We ran DD-PBE0 on HSE06 geometries on P substituting for Al in alpha-alumina (charge +1, spin 1/2, about C3 symmetry, nucleus: P with 3 O at 1.64 Å, part of the defect and with the most spin) (remark: this charge is never the stable one; the isotropic part lacks core polarization) and found that its ³¹P isotropic hyperfine interaction a_iso is 6075 MHz and its ³¹P dipolar HFC A_dip (A∥ = A_iso + 2A_dip) is 151 MHz.